Calculated properties

Formula & Symmetry & Functional & Result \\
\hline
Au$_4$In$_3$La & #123 & HSE06 & lowest optical phonon at the zone centre (negative if imaginary) -41.59 cm⁻¹ \\
erbium oxyfluoride & #166 & r2SCAN+SOC & net magnetic moment 0.98 μB per atom \\